formula  space group  case  functional  remark  mean Fermi velocity [10⁵ m/s]
monoclinic Ti₂ZrC (titanium zirconium carbide)  C2/m, #12  -  PBEsol  doubtful  2.373
YAu  P63/mmc  -  r2SCAN  doubtful  5.544
tetragonal Mo-Ag-Ga compound MoAgGa₂  P4/mmm, #123  -  PBEsol  doubtful  4.273
hexagonal Ca-Ag compound Ca₃Ag  P-6m2, #187  -  LDA (VWN)  doubtful  3.294
orthorhombic Mg-Sc-In compound MgSc₂In  Pmmm, #47  -  HSE12s  doubtful  4.069
tetragonal Sc-Ru-Ni compound Sc₂RuNi  P4/mmm, #123  -  WC  doubtful  3.848
hcp Cd  P63/mmc  -0.75% uniaxial strain along [11-20]  PBEsol  doubtful  11.78
orthorhombic YRhC₂ (yttrium rhodium carbide)  Amm2, #38  under uniaxial strain of -1% in the [010] direction  r2SCAN+D3(BJ)-ATM+SOC  doubtful  3.630
tetragonal Ag-Au-In compound AgAuIn₂  P4/mmm, #123  at p = 10 GPa  LDA  doubtful  10.52
hexagonal Ba-Ca compound Ba₃Ca  P-6m2, #187  -  r2SCAN  doubtful  2.073
tetragonal Rh-Cu compound Rh₃Cu  P4/mmm, #123  -  LDA  doubtful  3.771
Sc2NiAl  P4/mmm  on the lattice of Sc2NiIn  r2SCAN  doubtful  4.693